Computed values

compound & case & functional & remark & highest harmonic vibrational frequency of the defect atoms (host fixed) [1/cm] & net charge on that N (Bader partitioning) [e] \\
\hline
nitrogen incorporated in place of oxygen in an amorphous In-Zn-O network (In-to-Zn ratio of 1 to 5) & charge -1, as a nitride ion, with N bonded to Zn at 1.95 Å, Zn at 1.98 Å, Zn at 2.00 Å, In at 2.19 Å & DFT-r2SCAN & a learned potential made the glass & 573 & -1.50 \\